DFT-PBEsol gives a neutral missing Sb atom (8-fold site) in Ba7 O1 Sb4 (space group C2/m, no. 12) (36 atoms per supercell) a calculated electronic gap between occupied and empty levels of 0.000 eV.
r²SCAN+SOC predicts that the neutral H interstitial in As1 Ca2 Cu2 Sb1 (space group P-6m2, no. 187) (24 atoms per supercell) (remark: doubtful: the average over energy may be far from the value at the Fermi level itself, and can even change the other way) has a density of states within about 0.4 eV of the Fermi energy of 0.139 states/eV per atom.
BEEF-vdW predicts that Cd8S2Se5Te (space group Cm) has a calculated largest eigenvalue gap in the neighborhood of the Fermi level of 0.352 eV and a calculated electronic gap between occupied and empty levels of 0.352 eV.
MS0 gives Cr substituting for Al in B2 RuAl (space group Pm-3m) (1 in 16) a density of states within about 0.4 eV of the Fermi energy of 0.689 states/eV per atom.
r²SCAN+D3(BJ) predicts that Zn-site In in Pd1 Ti2 Zn1 (space group F-43m, no. 216) (1 in every 8 substituted) has a substitutional energy of -0.26 eV.
HISS+SOC gives Te substituting for Se (site 2 of 5) in KSn2Se4 (space group P1) (1 in 16) a calculated largest eigenvalue gap in the neighborhood of the Fermi level of 2.184 eV and a calculated electronic gap between occupied and empty levels of 2.184 eV.
DFT-HSE06 predicts that tetragonal KBH4 has a calculated smallest direct gap of 7.431 eV.
DFT-HSE06 predicts that the (100) face of Ca1 Hf1 O8 V2 (space group I-4m2, no. 119) (thickness t = 7.0 Å) has a calculated smallest direct gap of 4.515 eV.
DFT-r2SCAN predicts that the (101) face of Ga1 Pt3 (space group I4/mcm, no. 140) (thickness t = 4.5 Å) (remark: doubtful) has a density of states within about 0.2 eV of the Fermi energy of 0.858 states/eV per atom.
DFT-HSE06 predicts that Ni substituting for Pd in Pd3In7 (space group Im-3m) (1 in 12) has a substitutional energy of 1.12 eV.
DFT (LDA) gives Se substituting for Br in ScIBr (space group P21/m) (1 in 8) a density of states within about 0.4 eV of the Fermi energy of 0.709 states/eV per atom.
DFT-HSE06 gives the (11-20) surface of FrZnAs (space group P-6m2) (4.2 Å film) an average nearest-neighbor distance ⟨d_NN⟩ of 2.778 Å, a distance between the top and bottom atomic planes of the slab of 3.995 Å and a minimum nearest-neighbour distance of 2.318 Å.
SevenNet-0 (machine-learned potential) predicts that Mn substituting for Cu in HfCuAl5 (space group P4/mmm) (1 in 4) has a substitutional energy of -0.68 eV.
DFT-HSE06 predicts that the (10-10) surface of LaPdAg2In4 (space group R-3m) (4.0 Å film) (remark: doubtful: it includes the strain energy of another functional's geometry) has a specific surface energy of 0.93 J/m2.
DFT-r2SCAN predicts that the (100) surface of La2YNi2B2N3 (space group I4/mmm) (7.3 Å film) has a specific surface energy of 1.62 J/m2.
DFT-PBEsol predicts that a neutral Ni vacancy (site 4 of 4) in MgZr3Ni8 (space group Cm) (36-atom cell) (remark: doubtful: it relaxed to a cell whose proportions differ from the given one's by over 8%) has a density of states within about 0.4 eV of the Fermi energy of 0.820 states/eV per atom.
optPBE-vdW predicts that Al2 Co7 Ni1 Sc2 (space group Cmm2, no. 35) (closely spaced dopants) (remark: doubtful: it includes the strain energy of another functional's geometry) has an E_int of the pair (< 0 for attraction) of -0.033 eV.
DFT-HSE06 gives a neutral missing Zn atom (site 1 of 2) in Al1 Zn3 (space group I4/mmm, no. 139) (32 atoms per supercell) a density of states within about 0.4 eV of the Fermi energy of 0.272 states/eV per atom.
DFT-r2SCAN gives a neutral Sb-on-In antisite (site 3 of 6) in In2AsSb (space group Pm) (24-atom cell) a mean radial shift ⟨Δr⟩ of the defect's first neighbours (negative if inward) of 0.108 Å and a maximum atomic displacement in the host lattice of 0.154 Å.
rev-vdW-DF2 gives Al1 As1 In3 N3 (space group Pm, no. 6) a volume of 16.9 A^3/atom.
DFT-PBEsol predicts that Ge3 Hf2 Ni4 Si1 Ti2 (space group Cm, no. 8) has a hole effective mass (harmonic mean over directions) of 0.740 m_0 and an enthalpy of mixing ΔH_mix from the R3m end members HfTiNi2Si2 and HfTiNi2Ge2 of 2.637 meV/atom.
r²SCAN+SOC gives the (110) face of Al1 Pt1 Ru1 Zn1 (space group F-43m, no. 216) (thickness t = 17.0 Å) an electron work function of 4.87 eV.
HSE03 gives the (001) face of Au1 La2 (space group Pnma, no. 62) (thickness t = 9.4 Å) an electron work function of 2.49 eV.
DFT-PBEsol gives Ge1 O4 Pb2 (space group Pmc21, no. 26) a volume of 17.0 A^3/atom.